When a Ga vacancy near the interface of Si3N4 on the polar faces of Al0.25Ga0.75N (3.9 Å into the Al0.25Ga0.75N from interface 2, the N face, (000-1), of Al0.25Ga0.75N against Si3N4, at a site bonded to 4 N) is calculated with HSE06 (remark: one site in one model; the defect moves or rebonds away from this site; this method missed its lab check), the transition level above valence band of Al0.25Ga0.75N (+4/+3) is 0.28 eV, the transition level below conduction band of Al0.25Ga0.75N (+4/+3) is 3.44 eV, the transition level above valence band of amorphous Si3N4 (+4/+3) is -0.15 eV, the transition level below conduction band of amorphous Si3N4 (+4/+3) is 4.60 eV, the transition level above valence band of Al0.25Ga0.75N (+3/+1) is 1.02 eV and the transition level below conduction band of Al0.25Ga0.75N (+3/+1) is 2.71 eV.
We ran HSE06 on nitrogen on the oxygen site near the interface of SiO2 on polar-face Al0.25Ga0.75N (d = 2.2 Å into a-SiO2 from the metal-polar (0001) Al0.25Ga0.75N interface (#1), 2 Si nearest neighbours) (remark: one site in one model; one charge is only metastable; includes a wider rearrangement of the stack; this method missed its lab check) and found that its transition level above valence band of Al0.25Ga0.75N (-1/-2) is 5.04 eV, its transition level below conduction band of Al0.25Ga0.75N (-1/-2) is -1.32 eV, its transition level above valence band of amorphous SiO2 (-1/-2) is 6.04 eV and its transition level below conduction band of amorphous SiO2 (-1/-2) is 1.43 eV.